{"formula": "Re_n cluster (n = 6) adsorbed on a 1T-phase PtSe2 monolayer", "case": "lowest-energy structure found, unreacted with the surface", "xc": "GGA-PBEsol", "remark": "the same calculation in r2SCAN+rVV10 missed its lab check; rests on an intact structure that is metastable against reacting with the surface", "energy released per atom when isolated adatoms aggregate into the cluster (positive if exothermic) [eV]": 2.98, "dissociation energy for loss of one atom as an isolated adatom [eV]": 5.26, "E_f/atom, referenced to the bulk metal [eV]": 2.79, "average binding energy per atom of the supported cluster, free-atom reference (positive = bound) [eV]": 6.00, "energy cost of dividing into two surface-bound clusters with 3 and 3 atoms [eV]": 6.59}
{"formula": "hydroxylated α-cristobalite SiO2(101) (single silanols, 4.9 OH/nm²)", "case": "reaction O-ZrI3* + H2O → O-ZrI2(OH)* + HI (co-reactant's ligand exchange; following O-H* + ZrI4 → O-ZrI3* + HI; the grafted Zr is bonded to one O and one OH of the surface), periodic cell with a 1.63 nm² cross section", "xc": "RPBE//r²SCAN+rVV10", "remark": "not checked against measurements; includes a rearrangement of the surface", "reactant E_ad (negative for exothermic adsorption) [eV]": -0.73}